Calculated properties

beta-Si₃N₄, O interstitial adjacent to Al incorporated on the Si sublattice (Oᵢ–Al_Si), charge +1, spin 1, about C1 symmetry, nucleus: N with 3 Si at 1.74 to 1.76 Å, 2.8 Å from the atom with the most spin by HSE => atomic p spin population ρ_p (PAW sphere) 0.104 electrons